| compound | symmetry | case | theory | remark | energy of formation for net charge +4 with the electron chemical potential at the VBM [eV] | energy of formation for net charge +2 with the electron chemical potential at the VBM [eV] | energy of formation for net charge +1 with the electron chemical potential at the VBM [eV] | energy of formation for net charge 0 with the electron chemical potential at the VBM [eV] | energy of formation for net charge -2 with the electron chemical potential at the VBM [eV] |
|---|---|---|---|---|---|---|---|---|---|
| HgZnS2 | Cm | Zn vacancy defect, Wyckoff position 2a at (0.75, 0, 0.24), chemical potentials most favourable to the defect | r2SCAN with HSE06 band edges | further charges may be stable | 0.82 | 0.98 | 1.80 | 1.88 | 3.12 |